Computed values

When Bi<sub>4</sub>SnTe<sub>7</sub> (P-3m1) is calculated with rev-vdW-DF2, the density is 7.43 g/cm³. When Tl2ThSnTe4 (P2/c) is calculated with r2SCAN+rVV10, the density is 7.38 g/cm³, the energy above competing phases is 2 meV/atom and the cohesive energy is 3.83 eV/atom. When BrCl<sub>2</sub>CsGe (P3<sub>1</sub>) is calculated with r2SCAN+rVV10, the density is 3.67 g/cm³, the energy above competing phases is 3 meV/atom and the cohesive energy is 3.27 eV/atom. When Li2ZnGeS4 (Pmn21) is calculated with DFT-r2SCAN, the density is 2.92 g/cm³, the energy above competing phases is 9 meV/atom and the cohesive energy is 3.57 eV/atom. In experiments on Li2ZnGeS4 (α, orthorhombic), the density is 2.922 g/cm³ (X-ray density). When AgO<sub>2</sub> (P4<sub>2</sub>/mnm) is calculated with DFT-r2SCAN, the density is 6.69 g/cm³, the energy above competing phases is 383 meV/atom, the cohesive energy is 2.58 eV/atom and the states at Fermi level is 0.35 per eV per atom. We ran r2SCAN+rVV10 on AgNa<sub>2</sub>Se<sub>4</sub>V (Pc) and found that its density is 4.33 g/cm³, its energy above competing phases is 43 meV/atom and its cohesive energy is 3.46 eV/atom. When AgHg2TaF6 (P-31m) is calculated with r2SCAN+rVV10, the density is 8.49 g/cm³, the energy above competing phases is 17 meV/atom, the cohesive energy is 4.20 eV/atom and the states at Fermi level is 0.08 per eV per atom. We ran DFT-PBEsol on Ga<sub>2</sub>Pd<sub>3</sub>Sr (P6/mmm) and found that its density is 8.38 g/cm³ and its states at Fermi level is 0.18 per eV per atom. When MgInGaTe4 (I-4) is calculated with r2SCAN+rVV10, the density is 5.13 g/cm³, the energy above competing phases is 9 meV/atom and the cohesive energy is 3.08 eV/atom. When Hf<sub>2</sub>N<sub>3</sub>Na (Immm) is calculated with DFT-r2SCAN, the density is 9.80 g/cm³, the energy above competing phases is 40 meV/atom and the cohesive energy is 6.32 eV/atom. When Mo2N (Pnnm) is calculated with DFT-PBEsol, the density is 9.57 g/cm³ and the states at Fermi level is 0.60 per eV per atom. Measurements on Mo2N (phase not stated) find a density of 9.46 g/cm³. We ran r2SCAN+rVV10 on CLiSeY (C2/m) and found that its density is 4.43 g/cm³, its energy above competing phases is 9 meV/atom, its cohesive energy is 5.34 eV/atom and its states at Fermi level is 0.23 per eV per atom.